Calculated properties

At the r2SCAN meta-GGA level, Cu2AuAl (P4/mmm) shows a c44 of 84.82 GPa.
According to PET-OMAD-S (machine-learned potential), Nb₅Al₃C (P6₃/mcm) has a c44 of 90.59 GPa, a Poisson's ratio (Hill) of 0.266, a longitudinal acoustic velocity (polycrystalline average) of 6.163 km s⁻¹, a v_t (polycrystal) of 3.478 km s⁻¹ and a Debye temperature Θ_D from the average sound velocity of 462.7 K.
According to MACE-MPA-0 (machine-learned potential), Ti₃Ru₂Ga₃ (P6̄2m) has a c44 of 56.77 GPa, a Poisson's ratio (Hill) of 0.328, a longitudinal acoustic velocity (polycrystalline average) of 5.119 km s⁻¹, a v_t (polycrystal) of 2.592 km s⁻¹ and a Debye temperature Θ_D from the average sound velocity of 347.1 K.
At the Stillinger-Weber (force field) level, Zn6S5Te (R3) shows a c44 of 26.46 GPa, a Poisson's ratio (Hill) of 0.330, a longitudinal acoustic velocity (polycrystalline average) of 5.171 km s⁻¹, a v_t (polycrystal) of 2.605 km s⁻¹ and a Debye temperature Θ_D from the average sound velocity of 313.4 K.